First-principles data

With r2SCAN+rVV10 with HSE06 band edges, we obtain for the TeO2(100)/In6S7(001) interface a valence band offset E_v(TeO2) − E_v(In6S7) of -2.10 eV and a conduction band offset E_c(TeO2) − E_c(In6S7) of 1.32 eV.

With r2SCAN+rVV10 with HSE06 band edges, we obtain for Fm-3m CdF2(110) on I41/amd TiO2(101) a valence band offset E_v(CdF2) − E_v(TiO2) of -1.79 eV and a conduction band offset E_c(CdF2) − E_c(TiO2) of -0.153 eV.

Calculations on the SnO(001)/Y3TaO7(010) interface with r2SCAN+rVV10 with HSE06 band edges yield a valence band offset E_v(SnO) − E_v(Y3TaO7) of 2.64 eV and a conduction band offset E_c(SnO) − E_c(Y3TaO7) of -2.19 eV.

With r2SCAN+rVV10 with HSE06 band edges, we obtain for the RbBr(100)/Sr4As2O(001) interface, fit 2 a valence band offset E_v(RbBr) − E_v(Sr4As2O) of -3.37 eV and a conduction band offset E_c(RbBr) − E_c(Sr4As2O) of 0.247 eV.

Calculations on the CaF2(111)/SbI3(0001) interface with r2SCAN+rVV10 with HSE06 band edges yield a valence band offset E_v(CaF2) − E_v(SbI3) of -3.57 eV and a conduction band offset E_c(CaF2) − E_c(SbI3) of 3.73 eV.

Calculations on the InGa3N4(010) [wurtzite (11-20)]/ZnO(11-20) interface with r2SCAN+rVV10 with HSE06 band edges yield a valence band offset E_v(InGa3N4) − E_v(ZnO) of 0.996 eV and a conduction band offset E_c(InGa3N4) − E_c(ZnO) of 0.662 eV.

Calculations on the cubic ZnS(110)/CaPtO3(110) interface with r2SCAN+rVV10 with HSE06 band edges yield a valence band offset E_v(ZnS) − E_v(CaPtO3) of -0.782 eV and a conduction band offset E_c(ZnS) − E_c(CaPtO3) of -0.487 eV.

Calculations on F-43m InP(110) on Fm-3m PbS(110), fit 2 with r2SCAN+rVV10 with HSE06 band edges yield a valence band offset E_v(InP) − E_v(PbS) of -0.304 eV and a conduction band offset E_c(InP) − E_c(PbS) of 0.635 eV.

With r2SCAN+rVV10 with HSE06 band edges, we obtain for P42/mnm ZnF2(100) on P21 Te2O5(001), fit 3 a valence band offset E_v(ZnF2) − E_v(Te2O5) of -1.57 eV and a conduction band offset E_c(ZnF2) − E_c(Te2O5) of 1.25 eV.

With r2SCAN+rVV10 with HSE06 band edges, we obtain for the RbF(100)/Ba2MgWO6(100) interface a valence band offset E_v(RbF) − E_v(Ba2MgWO6) of -2.35 eV and a conduction band offset E_c(RbF) − E_c(Ba2MgWO6) of 1.10 eV.

With r2SCAN+rVV10 with HSE06 band edges, we obtain for the MgCl2(0001)/AlSb(110) interface a valence band offset E_v(MgCl2) − E_v(AlSb) of -3.91 eV and a conduction band offset E_c(MgCl2) − E_c(AlSb) of 1.53 eV.

With r2SCAN+rVV10 with HSE06 band edges, we obtain for P42/mnm MgF2(100) on F-43m GaP(110) a valence band offset E_v(MgF2) − E_v(GaP) of -6.07 eV and a conduction band offset E_c(MgF2) − E_c(GaP) of 1.35 eV.